| Formula | Symmetry | Theory | Remark | Formation energy per atom [eV/atom] |
|---|---|---|---|---|
| trigonal TiSiC2 | P3m1, no. 156 | GGA-PBE | doubtful: it includes the strain energy of another functional's geometry | -0.13 |
| tetragonal ordered Hf0.25Zr0.75O2 | P-4m2, no. 115 | vdW-DF-cx | doubtful: it includes the strain energy of another functional's geometry | -3.70 |
| YGa2Al3N6 | Cm | PET-OMat-S (machine-learned potential) | - | -1.05 |
| monoclinic SnReS4 | P2/m, no. 10 | DFT-LDA | doubtful: it includes the strain energy of another functional's geometry | -0.43 |
| Tl3ZnCl5 | I4/mcm | PET-OMat-S (machine-learned potential) | - | -1.24 |
| orthorhombic ordered Ta0.25Nb0.75Sb | Pmm2, no. 25 | PET-OMAD-S (machine-learned potential) | - | -0.18 |
| hexagonal CuMgS2 | P-6m2, no. 187 | PBE+D3(BJ) | - | -0.62 |
| tetragonal Mg6GaSn | P4/mmm, no. 123 | SevenNet-0 (machine-learned potential) | - | -0.10 |